Calculated properties

With GGA-PBE, we obtain for ThPtSb in #129 a magnetic moment of 0.00 Bohr magnetons per atom.